Simulation summary

Task: estimate the PBEsol+D3(BJ) result for Te substituting for Sb in CsSnSb [P63mc] (1 in 8) (remark: doubtful: it includes the strain energy of another functional's geometry).
Answer: substitutional energy -0.01 eV

Q: What does r2SCAN-L give for a hafnium atom occupying a titanium lattice site in Cu$_{4}$PtTi [F$\bar{4}$3m, #216] (1 out of 4) (remark: doubtful: it includes the strain energy of another functional's geometry)?
A: The substitutional energy is -0.74 eV.

Task: estimate the HSE06 result for a silicon atom occupying a nitrogen lattice site in In$_{4}$NAs$_{3}$ [P$\bar{4}$m2, #115] (1 out of 4) (remark: doubtful: it includes the strain energy of another functional's geometry).
Answer: substitutional energy -0.01 eV

Q: What does HSE06 give for a chromium atom occupying a vanadium lattice site (14-fold site) in WV$_{8}$ [I4/mmm, #139] (1 out of 24)?
A: The substitutional energy is 0.87 eV.

Q: What does PBEsol give for Ga substituting for Al in Zn2AlNO2 [Cmc21] (1 in 6)?
A: The substitutional energy is 2.19 eV.

Q: What does HSE06 give for a cadmium atom occupying a tin lattice site in Sn$_{2}$La$_{2}$O$_{7}$ pyrochlore (1 out of 8)?
A: The substitutional energy is 6.18 eV.

Q: What does BEEF-vdW give for a titanium atom occupying a zirconium lattice site (8-fold site) in AlCuNiZr [P$\bar{6}$m2, #187] (1 out of 8) (remark: doubtful: it includes the strain energy of another functional's geometry)?
A: The substitutional energy is 0.46 eV.

Q: What does optB88-vdW give for Mn substituting for W in Ba2WO5 [Pnma] (1 in 4) (remark: doubtful: it includes the strain energy of another functional's geometry)?
A: The substitutional energy is 4.85 eV.